Formula  Symmetry  Theory  Absorption threshold for vertical transitions at α = 1 μm⁻¹ [eV]  Calculated absorption threshold measured from the band-gap energy [eV]  Absorption threshold for vertical transitions at α = 10 μm⁻¹ [eV]  Direct absorption coefficient at 589 nm [per μm]  Ideal solar cell efficiency for a 0.5 μm thick absorber with direct absorption only [%]
Cu2O(SeO4)  C2/c, no. 15  r2SCAN shifted to the HSE06 gap  3.25  0.04  3.53  0.00  2.5